Computed values

rev-vdW-DF2//r2SCAN+rVV10 predicts that the reaction ZrCp(NMe2)3 → Zr(C5H5)(NMe2)2* + NMe2* (ZrCp(NMe2)3 = (cyclopentadienyl)tris(dimethylamido)zirconium) at a full inhibitor layer of butanethiol (bound by BuSH → C4H9S* + ½ H2; 6.1 per nm²), less one molecule per cell, on W(110) (clean surface) (1.48 nm² of surface per supercell) (remark: not checked against measurements; a surface atom is drawn up, over an unknown barrier; from a constrained structure, not a true saddle; the reference layer relaxed to a lower form) has a transition-state energy (relative to the separated reactants) of 6.15 eV, an activation barrier (from the adsorbed state) of 6.70 eV and a shift of the transition-state energy by the inhibitor (inhibited less uninhibited surface, each at its best site) of 8.82 eV.